Simulation summary

[DFT (r2SCAN)] Y2CaO4 (Pnma): shortest Y–O bond length = 2.17 Å, shortest Ca–O bond length = 2.47 Å